Calculated properties

formula; space group; system; functional; remark; Ea for diffusion at constant cv [eV]
Ru₂Al₃; I4/mmm, #139; rhodium diffusion by exchange with a vacancy, on the Ru sublattice, in a pair with one Ru vacancy; RPBE on r2SCAN geometries; "the same calculation in r2SCAN missed its lab check; an upper bound"; 2.93